Simulation summary

1. GeSb₃Se₆ (R3), start: PBEsol: G0W0@PBEsol quasiparticle renormalization factor Z at E_F from G₀W₀ on top of PBEsol 0.657, quasiparticle band narrowing at the Fermi energy (G₀W₀ on top of PBEsol) -16 %, G0W0 occupied bandwidth (PBEsol starting point) 4.96 eV
2. Sr-Cd-Bi compound SrCdBi₂ (I4/mmm), start: PBEsol: G0W0@PBEsol quasiparticle renormalization factor Z at E_F from G₀W₀ on top of PBEsol 0.719, quasiparticle band narrowing at the Fermi energy (G₀W₀ on top of PBEsol) -13 %, G0W0 occupied bandwidth (PBEsol starting point) 5.30 eV
3. BaNbS3 (P63/mmc), start: PBEsol: G0W0@PBEsol quasiparticle renormalization factor Z at E_F from G₀W₀ on top of PBEsol 0.62, quasiparticle band narrowing at the Fermi energy (G₀W₀ on top of PBEsol) -16 %, G0W0 occupied bandwidth (PBEsol starting point) 6.46 eV
4. RbHfSe2 (P-3m1), start: PBEsol: G0W0@PBEsol quasiparticle renormalization factor Z at E_F from G₀W₀ on top of PBEsol 0.649, quasiparticle band narrowing at the Fermi energy (G₀W₀ on top of PBEsol) -2 %, G0W0 occupied bandwidth (PBEsol starting point) 0.84 eV
5. NiCu2Zn (P4/mmm), start: PBEsol: G0W0@PBEsol quasiparticle renormalization factor Z at E_F from G₀W₀ on top of PBEsol 0.66, quasiparticle band narrowing at the Fermi energy (G₀W₀ on top of PBEsol) 16 %, G0W0 occupied bandwidth (PBEsol starting point) 10.37 eV
6. potassium barium tantalum oxide KBaTa₂O₆ (Fm-3m), start: PBEsol: G0W0@PBEsol quasiparticle renormalization factor Z at E_F from G₀W₀ on top of PBEsol 0.661, quasiparticle band narrowing at the Fermi energy (G₀W₀ on top of PBEsol) 8 %, G0W0 occupied bandwidth (PBEsol starting point) 0.71 eV